| formula | symmetry | theory | calculated min. direct gap [eV] |
|---|---|---|---|
| orthorhombic Cs$_{2}$Pd$_{3}$Se$_{4}$ | Fmmm, #69 | HSE06 | 2.14 |
| tetragonal K$_{2}$NaYBi$_{2}$ | P-4m2, #115 | HSE06 | 1.52 |